With r²SCAN, we obtain for FeAs2 (space group Pnnm) a m*_h,a of 1.4 m_0, a b-axis hole mass m_h,b of 2.4 m_0 and a c-axis hole effective mass of 2.6 m_0.